Simulation summary

Compound  Case  Theory  Average DOS within approximately ±0.2 eV of the Fermi level [states/eV per atom]
NiPdGeSi  film, in (010) orientation,, film thickness ~12 Å, plane indexed on the ordered lattice  DFT (PBE)  0.538